DFT results

compound, system, method, remark, result
"initially bare wurtzite ZnO(10-10), after replacing 4.5 O per nm² by S", 1.34 nm² cell, r2SCAN+rVV10, -, mean Bader charge (added S bonded to 3 Zn) -0.90 e; mean S-Zn bond length (added S bonded to 3 Zn) 2.253 Å
"OH-covered m-ZrO2(-111) with 4.5 nm⁻² bridge-bonded OH, after one-for-one Br-for-OH exchange of 1.5 OH nm⁻²", surface area of 1.33 nm² per cell, r2SCAN+rVV10, -, mean Bader charge (added Br bonded to 1 Zr) -0.71 e; mean Br-Zr bond length (added Br bonded to 1 Zr) 2.779 Å
"initially bare monoclinic HfO2(-111), after adsorbing 1.5 HF per nm²", 1.31 nm² cell, r2SCAN+rVV10, -, mean Bader charge (added H bonded to 1 O) 0.60 e; mean H-O bond length (added H bonded to 1 O) 0.967 Å
clean Ir(111) surface after uptake of 5.2 S atoms/nm², surface area of 0.76 nm² per cell, r2SCAN+rVV10, -, "mean Bader charge (added S bonded to 3 Ir, in an fcc hollow) -0.26 e; mean S-Ir bond length (added S bonded to 3 Ir, in an fcc hollow) 2.303 Å"
"initially bare Pd(110), after adsorbing 1.2 Cl per nm²", 0.86 nm² cell, r2SCAN+rVV10, its electronic state is in doubt; r2SCAN+rVV10's magnetism here may be an artefact, mean Bader charge (added Cl bonded to 2 Pd) -0.46 e; mean Cl-Pd bond length (added Cl bonded to 2 Pd) 2.414 Å
"initially bare anatase TiO2(101), after replacing 7.8 O per nm² by S", 1.16 nm² cell, r2SCAN+rVV10, -, mean Bader charge (added S bonded to 2 Ti) -0.80 e; mean S-Ti bond length (added S bonded to 2 Ti) 2.309 Å
"Si(111), with one H on each top Si atom, after adsorbing 0.9 HF per nm²", 1.15 nm² cell, r2SCAN+rVV10, "a rebuilt layer, which a real surface needn't reach", mean Bader charge (added H bonded to 1 Si) -0.68 e; mean H-Si bond length (added H bonded to 1 Si) 1.506 Å
"initially bare Al(111), after adsorbing 4.8 F per nm²", 0.83 nm² cell, r2SCAN+rVV10, "a rebuilt layer, which a real surface needn't reach", "mean Bader charge (added F bonded to 2 Al, with at least one of those over 0.6 Å above it) -0.95 e; mean F-Al bond length (added F bonded to 2 Al, with at least one of those over 0.6 Å above it) 1.869 Å"
"originally adsorbate-free diamond(100) with rows of non-buckled dimers in 2×1 order, with 7.9 O nm⁻² added by adsorption", surface area of 1.01 nm² per cell, r2SCAN+rVV10, "a rebuilt layer, which a real surface needn't reach; r2SCAN+rVV10's magnetism here may be an artefact", mean Bader charge (added O bonded to 2 C) -0.89 e; mean O-C bond length (added O bonded to 2 C) 1.503 Å
"α-quartz SiO2(0001) slab with 2.8 HCl adsorbed per nm² of its initially bare, Si–O–Si-bridged face", surface area of 1.44 nm² per cell, r2SCAN+rVV10, "a rebuilt layer, which a real surface needn't reach", mean Bader charge (added Cl bonded to 1 Si) -0.78 e; mean Cl-Si bond length (added Cl bonded to 1 Si) 2.017 Å
"Si0.5Ge0.5(100)-(2×1) with one H per dimer atom, after taking up 3.3 HF per nm²", surface area of 1.23 nm² per cell, r2SCAN+rVV10, "a rebuilt layer, which a real surface needn't reach; one random arrangement of the alloy", mean Bader charge (added H bonded to 1 Ge) -0.31 e; mean H-Ge bond length (added H bonded to 1 Ge) 1.534 Å
"H-terminated Ge(111) surface, one H atop each top Ge atom, after I substitution of 7.2 H nm⁻²", surface area of 1.25 nm² per cell, r2SCAN+rVV10, -, mean Bader charge (added I bonded to 1 Ge) -0.28 e; mean I-Ge bond length (added I bonded to 1 Ge) 2.518 Å
"initially bare InP(110), after adsorbing 8.2 HCl per nm²", 1.47 nm² cell, r2SCAN+rVV10, "a rebuilt layer, which a real surface needn't reach", mean Bader charge (added H bonded to 1 P) -0.46 e; mean H-P bond length (added H bonded to 1 P) 1.412 Å
"initially bare Cu(100), after adsorbing 3.9 N per nm²", 1.01 nm² cell, r2SCAN+rVV10, -, mean Bader charge (added N bonded to 5 Cu) -1.23 e; mean N-Cu bond length (added N bonded to 5 Cu) 1.913 Å
"HCl/a-InGaZnO4 (coverage 1.7 nm⁻², clean starting surface)", surface area of 1.16 nm² per cell, r2SCAN+rVV10, "a rebuilt layer, which a real surface needn't reach; one patch of a glass that a learned potential made", mean Bader charge (added Cl bonded to 1 Ga) -0.60 e; mean Cl-Ga bond length (added Cl bonded to 1 Ga) 2.146 Å
"fluorinated MgO(111), with 13.1 bridging F per nm², after replacing 4.4 O per nm² by 2 F each", 0.92 nm² cell, r2SCAN+rVV10, "a rebuilt layer, which a real surface needn't reach", "mean Bader charge (added F bonded to 4 Mg, with at least one of those over 0.6 Å above it) -0.93 e; mean F-Mg bond length (added F bonded to 4 Mg, with at least one of those over 0.6 Å above it) 2.070 Å"
"(110) face of Mo carrying half a monolayer of O adatoms in threefold hollows with 2×1 periodicity, following adsorptive uptake of 14.3 F per nm²", surface area of 1.12 nm² per cell, r2SCAN+rVV10, "a rebuilt layer, which a real surface needn't reach", mean Bader charge (added F bonded to 2 Mo) -0.64 e; mean F-Mo bond length (added F bonded to 2 Mo) 2.051 Å
surface obtained by adsorbing 9.3 HCl per nm² on the bare (111) face of bixbyite-structured Y2O3, surface area of 1.94 nm² per cell, r2SCAN+rVV10, "a rebuilt layer, which a real surface needn't reach", mean Bader charge (added H bonded to 1 O) 0.60 e; mean H-O bond length (added H bonded to 1 O) 0.974 Å
clean W(110) surface after uptake of 10.6 F atoms/nm², surface area of 0.85 nm² per cell, r2SCAN+rVV10, -, mean Bader charge (added F bonded to 2 W) -0.70 e; mean F-W bond length (added F bonded to 2 W) 2.102 Å
"Cl-substituted GaN(0001) (1.0 OH replaced per nm², top Ga initially 75% OH-capped and 25% H2O-capped)", surface area of 1.05 nm² per cell, r2SCAN+rVV10, the polar slab has an unscreened field; the starting surface has a lower form, mean Bader charge (added Cl bonded to 1 Ga) -0.65 e; mean Cl-Ga bond length (added Cl bonded to 1 Ga) 2.206 Å
"AlN(0001), with NH2 on three in four of the top Al atoms and NH3 on the rest, after adsorbing 6.0 HF per nm²", 1.00 nm² cell, r2SCAN+rVV10, the polar slab has an unscreened field, mean Bader charge (added F bonded to 1 Al) -0.90 e; mean F-Al bond length (added F bonded to 1 Al) 1.701 Å
"SnO2(110) (rutile, initially clean) + 2.3 HCl(ads) per nm²", surface area of 1.29 nm² per cell, r2SCAN+rVV10, sensitive to the slab's thickness, mean Bader charge (added H bonded to 1 O) 0.62 e; mean H-O bond length (added H bonded to 1 O) 0.978 Å
RuAl(110) + 1.0 O/nm² (adsorbed on the bare surface), surface area of 1.00 nm² per cell, r2SCAN+rVV10, r2SCAN+rVV10's magnetism here may be an artefact, mean Bader charge (added O bonded to 1 Al and 2 Ru) -1.22 e; mean O-Ru bond length (added O bonded to 1 Al and 2 Ru) 2.010 Å; mean O-Al bond length (added O bonded to 1 Al and 2 Ru) 1.791 Å
(010) surface of α-MoO3 with 5.4 HF per nm² adsorbed on the clean surface, surface area of 1.29 nm² per cell, r2SCAN+rVV10, "a rebuilt layer, which a real surface needn't reach; the slab may be too thin", mean Bader charge (added H bonded to 1 O) 0.66 e; mean H-O bond length (added H bonded to 1 O) 1.000 Å
"initially bare NiSi(010) surface (Pnma, shortest axis b) at an adsorbed Cl coverage of 10.6 nm⁻²", surface area of 1.13 nm² per cell, r2SCAN+rVV10, "a rebuilt layer, which a real surface needn't reach; the starting surface has a lower form", mean Bader charge (added Cl bonded to 1 Si) -0.75 e; mean Cl-Si bond length (added Cl bonded to 1 Si) 2.073 Å
initially bare β-Si3N4(10-10) surface after substitution of 3 F for each of 1.5 N atoms per nm², surface area of 1.32 nm² per cell, r2SCAN+rVV10, "a rebuilt layer, which a real surface needn't reach", mean Bader charge (added F bonded to 1 Si) -0.86 e; mean F-Si bond length (added F bonded to 1 Si) 1.574 Å
β-Ga2O3(010) prehydroxylated to 5.8 terminal and 5.8 bridging OH per nm² and then modified by exchanging 8.7 OH per nm² for Br, surface area of 1.37 nm² per cell, r2SCAN+rVV10, "a rebuilt layer, which a real surface needn't reach", mean Bader charge (added Br bonded to 1 Ga) -0.51 e; mean Br-Ga bond length (added Br bonded to 1 Ga) 2.294 Å
pristine GaAs(110) after adsorption of 8.9 HF/nm², surface area of 1.35 nm² per cell, r2SCAN+rVV10, -, mean Bader charge (added H bonded to 1 F) 0.76 e; mean H-F bond length (added H bonded to 1 F) 0.955 Å
"hydroxylated α-Al2O3(0001) with 15.3 bridge-bonded OH per nm², after HF adsorption of 0.7 per nm²", surface area of 1.37 nm² per cell, r2SCAN+rVV10, "a rebuilt layer, which a real surface needn't reach", mean Bader charge (added F bonded to 2 Al) -0.91 e; mean F-Al bond length (added F bonded to 2 Al) 1.847 Å
clean Rh(111) surface after uptake of 8.0 H atoms/nm², surface area of 0.75 nm² per cell, r2SCAN+rVV10, its electronic state is in doubt; r2SCAN+rVV10's magnetism here may be an artefact, "mean Bader charge (added H bonded to 3 Rh, in an fcc hollow) -0.17 e; mean H-Rh bond length (added H bonded to 3 Rh, in an fcc hollow) 1.838 Å"
clean Ru(0001) surface after uptake of 7.9 N atoms/nm², surface area of 0.76 nm² per cell, r2SCAN+rVV10, -, "mean Bader charge (added N bonded to 3 Ru, in an hcp hollow) -0.82 e; mean N-Ru bond length (added N bonded to 3 Ru, in an hcp hollow) 1.919 Å"
surface obtained by adsorbing 5.1 HF per nm² on the bare (111) face of bixbyite-structured In2O3, surface area of 1.78 nm² per cell, r2SCAN+rVV10, "a rebuilt layer, which a real surface needn't reach", mean Bader charge (added F bonded to 1 In) -0.78 e; mean F-In bond length (added F bonded to 1 In) 2.052 Å